triclinic Gd16Si7O40As [P1]; r2SCAN; density 6.80 g/cm³; energy above competing phases 25 meV/atom; cohesive energy 6.80 eV/atom
orthorhombic Tb2BaO4 [Cmcm]; r2SCAN; density 7.69 g/cm³; energy above competing phases 45 meV/atom
rhombohedral CoTe [R3m]; r2SCAN; density 8.08 g/cm³; energy above competing phases 155 meV/atom; cohesive energy 3.47 eV/atom; states at Fermi level 0.86 per eV per atom [experiment: CoTe (hexagonal, P63/mmc): density 8.8 g/cm³ (298 K)]
orthorhombic PtPd2Ge [Pnma]; r2SCAN; density 13.15 g/cm³; energy above competing phases -2 meV/atom; cohesive energy 4.85 eV/atom; states at Fermi level 0.17 per eV per atom
tetragonal Ag2LiSbS4 [I-4]; r²SCAN+rVV10; density 4.29 g/cm³; energy above competing phases 22 meV/atom; cohesive energy 3.32 eV/atom
orthorhombic MoO2H [Pnma]; r²SCAN+U; density 5.46 g/cm³; energy above competing phases -27 meV/atom
Cs2Ta2Te3S3 [Cm]; r²SCAN+rVV10; density 4.83 g/cm³; cohesive energy 4.36 eV/atom
monoclinic Ir4Si3Sb [P21/c]; r2SCAN; density 13.15 g/cm³; cohesive energy 6.23 eV/atom; states at Fermi level 0.23 per eV per atom
triclinic Co2Cu12Te13 [P1]; r2SCAN; density 6.39 g/cm³; energy above competing phases 93 meV/atom; cohesive energy 3.19 eV/atom; states at Fermi level 0.23 per eV per atom
cubic Sn6TiO8 [F-43m]; r2SCAN; density 4.87 g/cm³; energy above competing phases 69 meV/atom; cohesive energy 4.85 eV/atom
RbKVSeO5F [P21/c]; r2SCAN; density 3.14 g/cm³; energy above competing phases 49 meV/atom; cohesive energy 4.45 eV/atom
orthorhombic AlSmO3 [Pnma]; HSE06; density 7.18 g/cm³; energy above competing phases -21 meV/atom [experiment: density 7.18 g/cm³ (perovskite)]
vacancy-ordered double perovskite HfCs2I6; r²SCAN+rVV10; density 5.16 g/cm³; energy above competing phases -69 meV/atom; cohesive energy 3.34 eV/atom
triclinic Ga7AgGd8O24 [P-1]; r2SCAN; density 8.08 g/cm³; energy above competing phases 59 meV/atom; cohesive energy 5.86 eV/atom
RbSrBO3 [P213]; r2SCAN; density 3.36 g/cm³; energy above competing phases 35 meV/atom; cohesive energy 5.55 eV/atom
triclinic NbHf6GdO16 [P1]; r2SCAN; density 9.31 g/cm³; energy above competing phases 47 meV/atom; cohesive energy 7.58 eV/atom
NaCaBiWO6 [Pna21]; r2SCAN; density 5.76 g/cm³; energy above competing phases 38 meV/atom; cohesive energy 5.34 eV/atom
rhombohedral Co7MnAs24 [R-3]; r2SCAN; density 6.73 g/cm³; energy above competing phases 19 meV/atom; cohesive energy 3.55 eV/atom; states at Fermi level 0.16 per eV per atom
Zr3Pb2B4 [P-6m2]; r2SCAN; density 8.74 g/cm³; energy above competing phases 74 meV/atom; cohesive energy 5.99 eV/atom; states at Fermi level 0.31 per eV per atom
3R-NbS2; r²SCAN+D4; density 4.36 g/cm³; energy above competing phases -2 meV/atom [experiment: density 4.4 g/cm³ (rhombohedral, 298 K)]
tetragonal Ca4P2O [I4/mmm]; r2SCAN; density 2.61 g/cm³; energy above competing phases -34 meV/atom; cohesive energy 4.47 eV/atom
orthorhombic Ga4NiSm [Cmcm]; r2SCAN; density 7.85 g/cm³; energy above competing phases 18 meV/atom; states at Fermi level 0.31 per eV per atom
tetragonal ordered Sn0.25Ge0.5Si0.25 [P-4m2]; r2SCAN; density 4.90 g/cm³; cohesive energy 3.85 eV/atom
Cs2Mo3O10 [C2/c]; r2SCAN; density 4.05 g/cm³; energy above competing phases -8 meV/atom; cohesive energy 5.33 eV/atom